- reaction NiCp(NO)(g) + 2 SiH4(g) → NiSi2(s) + 1/2 CpH(g) + 5/4 C2H4(g) + NH3(g) + H2O(g): RPBE//rev-vdW-DF2 (remark: this method missed its lab check, putting depositions too far uphill) ZPE-uncorrected reaction energy (electronic energies only) -4.27 eV, ΔG at 200 °C with each gas at 1 bar -4.28 eV, ΔG at 300 °C with each gas at 1 bar -4.39 eV, ΔG at 400 °C with each gas at 1 bar -4.50 eV
- amorphous Ga-Zn mixed oxide with a molar Ga-to-Zn ratio of 5:1, 60 Ga atoms, non-defective cell, melt-quench realization 4: r²SCAN with semicore states (remark: such values missed their lab check; a learned potential made the glass) site-averaged absolute value of C_Q for ⁷¹Ga (all Ga sites) 17.8 MHz, magnitude of the ⁷¹Ga quadrupole coupling constant C_Q averaged over the 31 atoms with 4 O nearest neighbors 19.4 MHz, magnitude of the ⁷¹Ga quadrupole coupling constant C_Q averaged over the 28 atoms with 5 O nearest neighbors 16.5 MHz
- the reactant complex of the gas-phase ligand exchange Ru(MeCp)2 + AlCl3 → Ru(MeCp)Cl + Al(MeCp)Cl2, singlet: r²SCAN-D4//ωB97X-D3(BJ) (remark: not checked against measurements) ΔH_298 with respect to the isolated reactants -71.0 kJ/mol
- clean bixbyite Sc2O3(111), ligand transfer O* + SO2Cl2 → O-SO2Cl* + Cl*, which hands Cl to a top Sc atom (originally bonded to 5 O), 1.67 nm² surface cell: RPBE//r²SCAN+rVV10 (remark: not checked against measurements) ΔE_ads before reaction (negative if bound) 0.06 eV
- 4H-SiC, Si_C-C_Si complex, 4H polytype, charge +1, spin 1/2, on the hexagonal site of C and the quasi-cubic site of Si, about Cs symmetry, nucleus: C with 4 Si at 1.85 to 1.90 Å, 3.2 Å from the atom with the most spin, mean of 2 alike: DD-PBE0 on HSE06 geometries A_iso(¹³C) 4.16 MHz, dipolar ¹³C hyperfine coupling constant T (A∥ = a_iso + 2T) 3.05 MHz, net unpaired spin inside the atomic Voronoi polyhedron 0.026 electrons
- ZnO (P63mc), O vacancy at the threading edge (a-type) dislocation, Burgers vector 1/3⟨11-20⟩, line along [0001], glide plane (1-100), core structure: 8 ring, one defect per 10.4 Å of line: DFT-r2SCAN (remark: this method missed its lab check in Si) defect–dislocation interaction energy, attraction counted as positive, Fermi energy 0.18 eV above the valence band edge 1.93 eV, defect–dislocation interaction energy, attraction counted as positive, Fermi energy 1.19 eV above the valence band edge 1.36 eV
- amorphous In-Ga-Zn-O (In:Ga:Zn = 3:1:1), O atom (bonded to 4 In at 2.05 to 2.53 Å), non-defective cell, melt-quench realization 7: r²SCAN with semicore states (remark: such values missed their lab check; a learned potential made the glass) ¹⁷O NMR quadrupolar coupling parameter C_Q -2.39 MHz
- amorphous In-Ga mixed oxide with a molar In-to-Ga ratio of 3:1, 10 non-hydroxyl O atoms (those within 4 Å of the defect) at interstitial H (charge -1; as a hydroxyl; nearest metals Ga at 2.3 Å, In at 2.4 Å, Ga at 2.6 Å, In at 2.6 Å and In at 3.4 Å): DFT-r2SCAN (remark: not checked against measurements; a learned potential made the glass; it may ionize in a larger cell; metals trap two of the electrons, and in HSE06 such forms are almost never as stable as charge +1; without the cell's charged background, about 0.2 eV higher per unit of positive charge) average initial-state O 1s core-level binding energy shift relative to the same atoms in the defect-free structure -0.02 eV
- O vacancy near the interface of Hf0.5Zr0.5O2/SiO2 on the Si(001) substrate, 1.1 Å into the amorphous Hf0.5Zr0.5O2 from interface 2, the first interface of SiO2 with Hf0.5Zr0.5O2, at a site bonded to 1 Hf + 2 Zr: DFT-HSE06 (remark: one site in one model; not converged with the cell's size; a lower structure may be missing; this method missed its lab check; includes rebonding) mass-weighted displacement ΔQ between charge states +2 and 0 14.1 amu^½ Å
- amorphous In-Zn oxide (In:Zn = 5:1), In atom (with a share of the trapped electrons; neighbours O at 2.08, 2.08 and 2.15 Å; nearest metal In at 2.97 Å; 2.36 Å from the defect) at an O vacancy holding one H (charge -1; as H on metal; the missing O was bonded to 4 In; nearest metals In at 1.7 Å, In at 2.4 Å, In at 2.4 Å, In at 2.8 Å and Zn at 3.4 Å): LAK ΔSCF on r²SCAN geometries (remark: not checked against measurements; a learned potential made the glass; metals trap two of the electrons, and in HSE06 such forms are almost never as stable as charge +1; without the cell's charged background, about 0.2 eV higher per unit of positive charge) ΔE_B(In 3d) with respect to the pristine-film In average -0.31 eV
- silicon-assisted abstraction MoO2Cl2* + Si* → MoO2Cl* + SiCl* on Mo(321) precovered with 5.4 Si per nm², surface cell area 1.11 nm²: r²SCAN+rVV10//rev-vdW-DF2 (remark: the same calculation in rev-vdW-DF2 missed its lab check on clean surfaces' barriers; it may split as it lands; the barrier may be too low, as DFT didn't follow the whole path) activation energy relative to the separately adsorbed reactants 1.01 eV
- Al_Ni substitutional defect at the coincidence interface between NiAl(110) and O-terminated SiO2(0001) (α-quartz), substituting for Ni 1.6 Å from the interface plane, one antisite atom per 1.74 nm², matched at 15:8 surface cells, rotated by 30°, SiO2 strained by 2.9% and 0.8%: DFT-r2SCAN (remark: not checked against measurements; an idealized interface, with no sites tried inside the SiO2; the partner has distorted) segregation energy relative to a substitutional site in bulk NiAl (negative = favorable segregation) -2.65 eV